{"compound": "MnMgRbCl6", "space_group": "C2", "method": "DFT-PBEsol", "ΔE_f [eV atom⁻¹]": -1.6}
{"compound": "Sc3Rh4Cu", "space_group": "R-3m", "method": "rev-vdW-DF2", "remark": "doubtful: it includes the strain energy of another functional's geometry", "ΔE_f [eV atom⁻¹]": -0.8}
{"compound": "Zn2LaGeN", "space_group": "Cmcm", "method": "optPBE-vdW", "ΔE_f [eV atom⁻¹]": -0.6}
{"compound": "Cd2Hg4Se5S", "space_group": "P1", "method": "BLYP+D3", "remark": "doubtful: it includes the strain energy of another functional's geometry", "ΔE_f [eV atom⁻¹]": -0.5}
{"compound": "Ti4CoAl3", "space_group": "Cm", "method": "DFT-r2SCAN", "ΔE_f [eV atom⁻¹]": -0.2}
{"compound": "Hf5Sb4", "space_group": "I4/m", "method": "MS1", "remark": "doubtful: it includes the strain energy of another functional's geometry", "ΔE_f [eV atom⁻¹]": -0.4}
{"compound": "AlMo2Nb2C3", "space_group": "P63/mmc", "method": "optB88-vdW", "remark": "doubtful: it includes the strain energy of another functional's geometry", "ΔE_f [eV atom⁻¹]": -0.4}
{"compound": "Mg2Zn4Se4STe", "space_group": "Cm", "method": "MACE-MPA-0 (machine-learned potential)", "ΔE_f [eV atom⁻¹]": -0.8}
{"compound": "Sn2Cs4Br3ClI4", "space_group": "C2/m", "method": "TM", "remark": "doubtful: it includes the strain energy of another functional's geometry", "ΔE_f [eV atom⁻¹]": -1.5}
{"compound": "AuGaS2", "space_group": "Ibam", "method": "rev-vdW-DF2", "ΔE_f [eV atom⁻¹]": -0.5}
{"compound": "Mo4Co3", "space_group": "P6/mmm", "method": "PET-OMat-S (machine-learned potential)", "ΔE_f [eV atom⁻¹]": 0.0}
{"compound": "In4CuMn3", "space_group": "I4/mmm", "method": "DFT-r2SCAN", "remark": "not the ground state; doubtful", "ΔE_f [eV atom⁻¹]": 0.0}